DFT results

According to DFT (LDA), ordered TiS1.5Se0.5 (space group Cm) has an atomic volume of 18.2 Å^3/atom.
At the optB86b-vdW level, SnMg2SiN4 (space group Pc) shows a CBM effective mass of 0.27 m_0.
According to DFT (PBEsol), a beta-germanium(IV) nitride(0001) slab (space group P6_3/m) (slab thickness = 4.6 Å) has an ionization energy of 6.13 eV.
At the WC level, InGa2AlO6 (space group Cm) (remark: doubtful: it includes the strain energy of another functional's geometry) shows an E_mix (ref. Ga3AlO6 and In3AlO6, both Cm) of 6.032 meV atom⁻¹.
According to HSE06@PBE, the (010) surface of RbK5Cl6 (space group C2/m) (20.0 Å film) has a theoretical energy gap of 5.68 eV.
According to PBE+D3(BJ), a 2D sheet of HfSTe (space group P6_3mc) (1 ML) has an ionization energy of 5.24 eV.
At the HSE06@PBE level, a 2D sheet of BiSb3SeTe5 (space group Cm) (2L) shows an ionization energy of 4.79 eV.
According to revTPSS, an ordered Cd0.5Hg0.5Te(11-20) slab (space group R3m) (slab thickness = 9.4 Å) has an ionization energy of 5.15 eV.
According to DFT (PBE), C_{N} (site 3 of 3) in BaSi6N8 (space group Imm2) (1-in-16 replacement) has a substitution energy of 3.83 eV.
At the RPBE level, a HfScSi(11-20) slab (space group P6_3/mmc) (slab thickness = 9.3 Å) shows a workfunction of 3.05 eV.
According to PBE+D3(BJ), a 2D sheet of Hf3SSe5 (space group Cm) (1 ML) has an ionization energy of 5.54 eV.
At the r2SCAN+D3(BJ) level, a 2D sheet of BiSbSeTe2 (space group C2/m) (2L) shows an electron affinity of 4.44 eV.